DFT results

Within HSE06, BeCdHg4Zn2Te8 (Cm) (at 2 GPa) is found to have a calculated E_gap of 0.89 eV. Cs6AgAuO2 (P-6m2) was studied in TM, where its calculated E_gap equals 1.31 eV. Within SCAN+rVV10, C₃H₈ClNO₄ (P2₁/c) is found to have a calculated E_gap of 6.91 eV. Within HSE06, ordered Sn₀.₈Ge₀.₂S₀.₈Se₀.₂ (R3m) is found to have a calculated E_gap of 0.45 eV. SnTiSe₄ (P4̄2c) was studied in OFR2, where its calculated E_gap equals 0.00 eV. As₄Te₃ (R3̄m) ((0001)-plane biaxial strain: -1.6%) was studied in r²SCAN, where its calculated E_gap equals 0.00 eV. Within rVV10, silicon tetrafluoride (SiF₄) (C2/c) ((001)-plane biaxial strain: +1%) is found to have a calculated E_gap of 7.46 eV. Li₅HCl₄ (I4/mmm) (uniaxially strained by -1% along [110]) was studied in HSE06, where its calculated E_gap equals 5.85 eV. Li₃AuI₄ (Amm2) (with the lattice vectors of Li₃AgI₄) was studied in DSH, where its calculated E_gap equals 4.05 eV. ordered Sn₀.₂₅Ge₀.₆₂₅Si₀.₁₂₅ (Pmm2) was studied in HSE06, where its calculated E_gap equals 0.34 eV. Within HSE06, Zr₆CSb (R3̄) is found to have a calculated E_gap of 0.00 eV. Within HSE06, Cs₄KCuO₂Te (P4/mmm) (with the lattice vectors of Cs₄KCuO₂Se) is found to have a calculated E_gap of 2.09 eV. Pt₂NiZn (Pmmm) (without spin polarization) was studied in LAK, where its calculated E_gap equals 0.00 eV. Within HSE06+D3, C₅H₅Cl₃Ti (P2₁/m) (at 1.5 GPa) is found to have a calculated E_gap of 3.82 eV. Within PBEsol, NaLaIn₂I₆ (R3) (uniaxially strained by -1.5% along [0001]) is found to have a calculated E_gap of 2.31 eV. Within HSE06, Au₃Pd₇ (C2/m) is found to have a calculated E_gap of 0.00 eV.